| Crystal | System | Theory | Remark | Result |
|---|---|---|---|---|
| chlorinated monoclinic-phase HfO₂(1̄11), 2.3 nm⁻² terminal Cl plus 6.9 nm⁻² bridging Cl | one impact of a neutral 50 eV Ar atom, incident along the normal, on a line that passes 0.48 Å from Cl 1.1 Å above the top and 1.72 Å from Hf 0.6 Å below the top, slab at 0 K, depths below the host's highest atom, negative above it | r2SCAN molecular dynamics | one trajectory, not a mean | projectile's kinetic energy 0.8 fs into the simulation 50.03 eV; projectile's kinetic energy 5 fs into the simulation 49.95 eV; projectile's kinetic energy 9.2 fs into the simulation 48.92 eV; projectile's kinetic energy 13.5 fs into the simulation 42.34 eV; projectile's kinetic energy 18.6 fs into the simulation 20.17 eV; projectile's kinetic energy 27.7 fs into the simulation 6.96 eV |
| δ-ZnCl2(100) | reaction Zn* + 2 Cl* + PEt3(g) → Zn vacancy + ZnCl2(PEt3)(g) at a top Zn atom (originally bonded to 4 Cl), 1.82 nm² cell | r2SCAN+rVV10 | not checked against measurements | net reaction energy per atom removed 1.28 eV |